Simulation summary

monoclinic hafnium dioxide, In_Hf–Sn_Hf pair, charge 0, spin 1/2, about C1 symmetry, nucleus: O with 3 Hf at 2.03 to 2.16 Å, 2.77 Å from the atom with the most spin; DD-PBE0 on HSE06 geometries (remark: a lower, rearranged state exists); a_iso(¹⁷O) -7.91 MHz; A_dip(¹⁷O) (A∥ = A_iso + 2A_dip) -9.52 MHz; CQ(¹⁷O) -1.26 MHz; spin-up minus spin-down electron count in the atom's Voronoi cell 0.054 electrons